Computed values

Crystal  Case  Method  Remark  d(Ir_ads–Si_surf), shortest [Å]  d(C_ads–Si_surf), shortest [Å]  r_max(Ir–C), adsorbate-internal bonds [Å]  Length of the longest C-C bond within the adsorbed species [Å]
Ir(cyclo[CCHCHCHCH]) adsorbed on Si-terminated IrSi(011) (axes b < a < c) precovered with 15.3 Si per nm²  lateral cell area: 1.57 nm²  rev-vdW-DF2  an adsorbed state may be short-lived; the layer is metastable  2.31  1.91  2.37  1.46